First-principles data

GaGe2Ni2(1 0 0) in Pmmn, 8.0 Å thin film by SG4 → average DOS within approximately ±0.2 eV of the Fermi level 0.393 states/eV per atom
CoMnNi2Pt2(0 0 1) in P2/m, 19.0 Å thin film by r2SCAN → average DOS within approximately ±0.2 eV of the Fermi level 0.606 states/eV per atom, spin polarization near the Fermi level -41.62 %, maximum local spin moment 3.816 Bohr magnetons
HfInPd2, (110) slab, thickness ~10 Å, Al replacing the outermost In atoms by r2SCAN → average DOS within approximately ±0.2 eV of the Fermi level 0.522 states/eV per atom
La2Rh, (11-20) slab, thickness: approx. 8 Å by optPBE-vdW → average DOS within approximately ±0.2 eV of the Fermi level 1.214 states/eV per atom
CV3(1 0 0) in Pmmn, 10.4 Å thin film by PBEsol → average DOS within approximately ±0.2 eV of the Fermi level 1.128 states/eV per atom
MgS2Sc(11-20) in R-3m, 5.4 Å thin film by r2SCAN → average DOS within approximately ±0.2 eV of the Fermi level 0.539 states/eV per atom
GeIn2La3, (10-10) slab, thickness t ≈ 9 Å (ordered-cell indices) by MS-PBEl → average DOS within approximately ±0.2 eV of the Fermi level 0.955 states/eV per atom
CaLa2Ni2(1 1 0) in Cmmm, 12.1 Å thin film by r2SCAN → average DOS within approximately ±0.2 eV of the Fermi level 1.009 states/eV per atom
BaGa2MgZn2 in P-3m1 by HSE06 → average DOS within approximately ±0.2 eV of the Fermi level 0.377 states/eV per atom
YAuCuSi2 in I-4m2, (100) surface, 10.1 Å film by r2SCAN → average DOS within approximately ±0.2 eV of the Fermi level 0.361 states/eV per atom
Sc6NiGa5 in Cmmm, (010) surface, 6.9 Å film by BEEF-vdW → average DOS within approximately ±0.2 eV of the Fermi level 0.930 states/eV per atom
Ag3Y4Zn in P4/mmm by r2SCAN+D3(BJ) → average DOS within approximately ±0.2 eV of the Fermi level 0.625 states/eV per atom
BaInPtZn(11-20) in R3m, 4.5 Å thin film by r2SCAN+SOC → average DOS within approximately ±0.2 eV of the Fermi level 0.753 states/eV per atom
Hf6NZr2(1 1 1) in Fm-3m, 5.1 Å thin film by HSE06 → average DOS within approximately ±0.2 eV of the Fermi level 1.023 states/eV per atom
Ir5Rh4(0 0 1) in Immm, 17.1 Å thin film by r2SCAN → average DOS within approximately ±0.2 eV of the Fermi level 1.090 states/eV per atom
AlCu5, (10-10) slab, approximately 8 Å in thickness, {11-20}-oriented in the parent hexagonal frame, silver in place of the outermost copper by SOGGA → average DOS within approximately ±0.2 eV of the Fermi level 0.329 states/eV per atom
Mo2PtPd6 in C2/m, (100) surface, 11.0 Å film by TM → average DOS within approximately ±0.2 eV of the Fermi level 0.880 states/eV per atom
CaHf4Zn5(1 1 0) in P4/mmm, 9.4 Å thin film by HSE06 → average DOS within approximately ±0.2 eV of the Fermi level 0.484 states/eV per atom
SrPd2Si2 in I4/mmm, (100) surface, 10.7 Å film by HSE06 → average DOS within approximately ±0.2 eV of the Fermi level 0.413 states/eV per atom
AuPt2, (0001) slab, ~14 Å slab cut parallel to the {111} planes of the cubic parent structure by HLE17 → average DOS within approximately ±0.2 eV of the Fermi level 0.880 states/eV per atom
Al2HfSc4(10-11) in R-3m, 8.2 Å thin film by MS0 → average DOS within approximately ±0.2 eV of the Fermi level 1.334 states/eV per atom
In5LaRh6(0 1 0) in Cmmm, 6.8 Å thin film by r2SCAN (remark: doubtful) → average DOS within approximately ±0.2 eV of the Fermi level 0.617 states/eV per atom
Al3Hf3IrSi2 in P-62m by MGGAC → average DOS within approximately ±0.2 eV of the Fermi level 0.523 states/eV per atom
RuTi2(0 1 0) in Cmcm, 19.8 Å thin film by PBEsol → average DOS within approximately ±0.2 eV of the Fermi level 0.993 states/eV per atom